Computed values

Within optB86b-vdW on r²SCAN geometries, migration of the manganese interstitial in tungsten carbide (WC) (space group P-6m2, No. 187) is found to have a magnetic moment of Mn (at the transition state) of 0.0 μB.

the H-transfer step from adsorbed CH3CCH to the Ru(10-15) surface, CH3CCH* → CH3CC* + H* was studied in r²SCAN+rVV10//rev-vdW-DF2 (remark: not checked against measurements), where its reaction energy (each species adsorbed separately) equals -0.58 eV.

a free-standing (112) film of 8 cation layers cut from tetragonal (P42/nmc) HfO2 (indexed on a 3.6 × 3.6 × 5.2 Å cell, with 1 × (O replaced by 2 F) on each face per 36 Å² cell) was studied in r²SCAN+rVV10 (remark: the same calculation in HSE06 missed its lab check; it may have no barrier to the lower form; only metastable; the k-mesh can miss a band edge), where its ionisation energy (from the bulk band edge, mean of both faces) equals 9.12 eV.

Within PBEsol ΔSCF on r²SCAN+rVV10 geometries, a C atom (in CH3; bonded to 3 H, and to 3 Cu of the surface; one of 2 alike) of reacted InMe3 (split into CH3In (on Cu) and 2 × CH3 (on Cu)) on bare Cu(111) (coverage 1.14 per nm²) (remark: its lab check passed, but had no case like this; other products may be lower) is found to have a core-level C 1s binding energy (from the Fermi level, calibrated to one measured line) of 283.85 eV.

Within HSE06 on r²SCAN+rVV10 geometries, tetragonal P42/nmc Hf0.5Zr0.5O2 with Y and Nb substituting 12.5% and 12.5% of the cations, respectively (zero stress, one Hf12Zr12Y4Nb4O64 special quasirandom structure (SQS)) (remark: the same calculation in r2SCAN+rVV10 missed its lab check) is found to have an energy relative to the polar Pca21 phase of -9.5 meV per formula unit.

An interstitial hydrogen atom in zinc-blende gallium(III) arsenide (ground-state configuration in each charge state) was studied in HSE, where its change in formation energy at a hydrostatic volume change of -1.5% (charge -1, Fermi level at the valence band top) equals 19 meV, its change in formation energy at a hydrostatic volume change of +1.5% (charge -1, Fermi level at the valence band top) equals -22 meV, its change in formation energy at -2% biaxial strain in the (001) plane in the most favourable orientation (charge -1, Fermi level at the valence band top) equals -53 meV, its change in formation energy at +2% biaxial strain in the (001) plane in the most favourable orientation (charge -1, Fermi level at the valence band top) equals -172 meV, its change in formation energy at -1% strain under uniaxial stress along [110] in the most favourable orientation (charge -1, Fermi level at the valence band top) equals -57 meV and its change in formation energy at +1% strain under uniaxial stress along [110] in the most favourable orientation (charge -1, Fermi level at the valence band top) equals -46 meV.

Within r²SCAN, the F_O defect in a-In-Ga-O (In/Ga = 3/1) (O site originally coordinated by two Ga at 1.81 and 1.99 Å and one In at 2.10 Å) (remark: a learned potential made the glass; not checked against measurements; one site in one model) is found to have a reaction energy of filling the O vacancy (negative if favourable) (from ½F2, charge 0 when empty and +1 when filled, Fermi level at the conduction band minimum) of -4.72 eV and a reaction energy of filling the O vacancy (negative if favourable) (from ½F2, charge +2 when empty and +1 when filled, Fermi level at the conduction band minimum) of -4.04 eV.

Within RPBE, Si DB with N_2O backbonding near the Si2N2O/Si(001) interface (3.4 Å into the amorphous Si2N2O from interface 2, total charge 0, reaction: Si-F + H2O → Si-OH + HF) (remark: one path at one site in one model; no saddle lies above both ends; not checked against measurements) is found to have an energy of the transition state relative to the neutral passivated site alone and H2O in the gas of 2.62 eV.

Tetrakis(dimethylamido)molybdenum adsorbed on a full inhibitor layer of acetylacetone (enol) (bound by Hacac + OH* → C5H7O2* + H2O; 3.6 per nm²) on a-Al2O3 with a surface OH coverage of 7.2 per nm² (lateral cell area: 1.11 nm²) was studied in HSE06-D3(BJ)//r²SCAN+rVV10 (remark: not checked against measurements; one patch of a glass that a learned potential made; the slab has a lower form), where its molecular adsorption energy (negative if bound) equals -0.69 eV.

N on O's site in amorphous In-Ga oxide (In:Ga = 1:2) (at an O site originally bonded to Ga at 1.79 Å, Ga at 1.83 Å) was studied in HSE06 (relaxed in HSE06) (remark: a learned potential made the glass; not checked against measurements, and a related check on crystals missed; one site in one model), where its transition level below conduction band (+1/0) equals 0.83 eV, its transition level below conduction band (0/-1) equals 1.04 eV, its transition level above valence band (+1/-1) equals 2.15 eV, its transition level above valence band (+1/0) equals 2.26 eV and its transition level above valence band (0/-1) equals 2.05 eV.

the F_O defect in a-Ga-Zn-O (Ga/Zn = 5/1) (O site originally coordinated by three Ga atoms at 1.85, 1.86 and 1.96 Å) was studied in DD-PBE0 (remark: a learned potential made the glass; not checked against measurements; one site in one model; may include the glass's own relaxation), where its transition level below conduction band (+1/-1) equals 0.37 eV.

Within r²SCAN, D022 Ni3V (space group I4/mmm, No. 139) (remark: not checked against measurements) is found to have a Fermi surface area summed over both spins of 25.4 Å⁻², a mean Fermi velocity of 3.75 ×10⁵ m/s and a density of states at the Fermi level of 0.536 states/(eV atom).

Within r²SCAN+rVV10, the reaction HCl(g) → Cl(surface) + 1/2 H2(g) on Cl-adsorbed Si(100) (θ = 6.8 Cl/nm², clean starting surface: p(2×2), buckled dimers) (lateral cell area of 1.18 nm²) (remark: this method missed its lab check on metals) is found to have a mean reaction energy (from zero up to this coverage) of -1.89 eV.

a free-standing (111) film of 5 cation layers cut from polar orthorhombic (Pca21) ZrO2 (polar axis c, with 4 × (O added as a peroxide) on each face per 46 Å² cell) was studied in one-shot HSE06 on r²SCAN+rVV10 orbitals and geometries (remark: not checked against measurements; the k-mesh can miss a band edge), where its electron affinity (from the bulk band edge, polarization's positive face) equals 2.49 eV and its electron affinity (from the bulk band edge, polarization's negative face) equals 3.71 eV.

Within scalar-relativistic r²SCAN, a free pair of neutral antimony and lutetium atoms (lowest electronic state found, head-on collision, vs. center-of-mass energy) (remark: not checked against measurements) is found to have a distance of closest approach (at 1000 eV) of 0.734 Å and a distance of closest approach (at 3000 eV) of 0.541 Å.

oxidation by aqueous HO2⁻ of the Ge–Ge bond in germanium modeled as a GeH2F–GeH3 cluster (with 3 extra water molecules treated explicitly, 1 mol L⁻¹ etchant, oxidation via a multistep mechanism) was studied in ωB97M-V/SMD//B3LYP-D4 (remark: this method missed its lab check; probably too high, as this functional overestimates saddles with a long O-O bond; ωB97M-V's barriers for Ge and SiGe are far above those from measured etch rates), where its Gibbs energy barrier at 25 °C (largest rise from the reactants or any minimum reached first) equals 92.1 kJ/mol, its log10 of the Eyring rate per bond in s⁻¹ (25 °C, 1 mol/L of etchant) equals -3.3 and its log10 of the second-order Eyring rate constant per bond in L mol⁻¹ s⁻¹ (25 °C, dilute limit) equals -1.0.

An O atom (bonded to 3 In; 3.29 Å from the defect) at an O vacancy (charge 0; the missing O was bonded to 1 In, 1 Ga and 2 Zn; nearest metals Ga at 1.6 Å, In at 1.7 Å, Zn at 2.4 Å, Zn at 2.5 Å and Zn at 3.5 Å) in amorphous In-Ga-Zn oxide (In:Ga:Zn = 4:1:1) was studied in r²SCAN (remark: such values missed their lab check; a learned potential made the glass), where its quadrupole coupling C_Q of ¹⁷O equals 5.59 MHz and its field-gradient asymmetry η equals 0.28.

a lone W adatom on an Ta-doped W(110) surface (1/4 of top-layer sites substituted) was studied in RPBE (remark: not checked against measurements; the added element's arrangement is assumed), where its hopping diffusion barrier in the easiest direction equals 1.533 eV.

Within ωB97M-V//ωB97X-D3(BJ), the gas-phase protolysis WH2Cp2 + HCOOH → WH(HCOO)Cp2 + H2 (remark: this method missed its lab check on activation energies) is found to have an activation enthalpy at 298 K (from separated reactants, singlet path) of 144.7 kJ/mol.

the gas-phase reaction P(NMe2) → P + NMe2 was studied in ωB97M-V//PBE0-D3(BJ) (remark: not checked against measurements), where its bond dissociation enthalpy at 298 K equals 295.2 kJ/mol, its Gibbs energy of reaction at 298 K and 1 bar equals 252 kJ/mol, its Gibbs energy of reaction at 500 K and 1 bar equals 224 kJ/mol and its Gibbs energy of reaction at 700 K and 1 bar equals 195 kJ/mol.

Al3Ni5 (space group Cmmm, No. 65) (0.2 atomic percent excess aluminum, in the setting with a shorter than b) was studied in RPBE + dilute-defect thermodynamics (remark: the same calculation in r2SCAN missed its lab check on diffusion in compounds; a lower path may exist), where its effective activation energy at 300 °C of diffusion by the divacancy, formation plus migration (along c) equals 3.39 eV and its effective activation energy at 300 °C of diffusion by the Al interstitial, formation plus migration (along c) equals 4.68 eV.

AlN(10-10) (initially clean) + 3.2 HF(ads) per nm² (lateral cell area of 0.93 nm²) was studied in r²SCAN+rVV10, where its number of broken back bonds in the cell equals 0.0.

Within r²SCAN ΔSCF on HSE06+D3(BJ) geometries, an S atom (bonded to 1 O at 1.53 Å and 3 Mo at 2.37 to 2.39 Å; 1.5 Å from the defect's centre; 1.3 Å into the monolayer MoS2 from the interface) at an O dangling bond (backed by one Al) (charge +1; 0.2 Å into the amorphous Al2O3 from the interface) in a stack of amorphous Al2O3 on monolayer MoS2 (remark: atoms' shifts narrowly missed their lab check; one small model of the interface; atoms move off their sites) is found to have a core-level S 2p binding-energy shift (relative to the mean line inside the monolayer MoS2 without the defect) of 3.00 eV.

an O vacancy near the interface of HfO2/SiO2 on Si(001) (0.1 Å into the amorphous HfO2 from interface 2, the first interface of SiO2 with HfO2, total charge +1, reaction: H in the O vacancy → the vacancy + H on a nearby anion) was studied in HISS (remark: one path at one site in one model; the products have a lower arrangement; not checked against measurements), where its reverse barrier equals 0.61 eV and its reaction energy (final less initial state) equals 1.47 eV.

Within HSE06 on r²SCAN geometries, an O atom (bonded to 3 Ga; 3.30 Å from the defect) at an O vacancy holding two H (charge 0; as two H on metals; the missing O was bonded to 3 Ga; nearest metals Ga at 1.6 Å, Ga at 1.8 Å, Ga at 2.7 Å, Ga at 2.8 Å and Ga at 3.4 Å) in Ga2O3 in the amorphous phase (remark: such values missed their lab check; a learned potential made the glass) is found to have a quadrupole coupling C_Q of ¹⁷O of 6.15 MHz.

Within CCSD(T)//PBE0-D3(BJ), the gas-phase reaction Mg(acac)2(AsH3) → Mg(acac)2 + AsH3 (acac: acetylacetonato) (remark: not checked against measurements; a ligand is only loosely held) is found to have a bond dissociation enthalpy at 298 K of 12.3 kJ/mol.

An arsenic-for-silicon substitution complexed with interstitial oxygen in low quartz (silicon dioxide) (ground-state configuration in each charge state) was studied in r²SCAN (remark: not checked against measurements), where its transition level above valence band (+1/0) equals 1.24 eV, its pressure coefficient of the transition level's height above the valence band (+1/0) equals 16 meV/GPa and its pressure coefficient of the transition level's depth below the conduction band (+1/0) equals 77 meV/GPa.

Within r²SCAN, CSb3Zr5 (space group P63/mcm, No. 193) (r2SCAN-relaxed structure) is found to have a product ρλ of resistivity and mean free path (constant mean free path, along a) of 34.2 ×10⁻¹⁶ Ω m², a product ρλ of resistivity and mean free path (constant mean free path, along c) of 17.2 ×10⁻¹⁶ Ω m² and a product ρλ of resistivity and mean free path (constant mean free path, from the conductivity's mean over directions) of 25.7 ×10⁻¹⁶ Ω m².

Within ωB97M-V//ωB97X-D3(BJ), gaseous HfF3(NH2) (name: amidotrifluorohafnium) is found to have a change in the cation's energy on relaxing from the neutral's geometry of -0.64 eV.

rock-salt MgO with 1 Be for Mg in 16 formula units ((001) film clamped to the lattice of VN, space group Cm, pseudocubic axes a ≤ b) was studied in GGA-PBEsol (remark: the same calculation in r2SCAN+rVV10 missed its lab check; r2SCAN+rVV10 missed a lab check of how strain shifts anatase's soft mode), where its soft-mode frequency along a equals 160 cm-1, its soft-mode frequency along b equals 160 cm-1, its soft-mode frequency along c equals 317 cm-1, its soft-mode share of the ionic permittivity along a equals 0.21, its soft-mode share of the ionic permittivity along b equals 0.21 and its soft-mode share of the ionic permittivity along c equals 0.16.

Within HSE06 ΔSCF, an Al atom (bonded to 4 O at 1.71 to 1.82 Å; 2.8 Å from the defect's centre; 3.0 Å into the amorphous Al2O3 from the interface) at an O vacancy with added H (charge +1; 0.3 Å into the amorphous Al2O3 from the interface) in a stack of a-Al2O3-coated a-SiO2 (remark: atoms' shifts narrowly missed their lab check; one small model of the interface; includes a wider rearrangement of the stack; the frozen core made Al's shifts 12% off in test molecules) is found to have a core-level Al 2p binding-energy shift (relative to the mean line inside the amorphous Al2O3 without the defect) of 0.65 eV.

Within DD-r²SCAN, a tungsten-for-gallium substitution in zinc-blende gallium(III) phosphide (total magnetic moment 1 μB for q = 0 and 0 μB for q = -1) (remark: such values missed their lab check) is found to have an emission width at 0 K (electron capture at charge 0) of 0.12 eV and an emission width at 0 K (hole capture at charge -1) of 0.12 eV.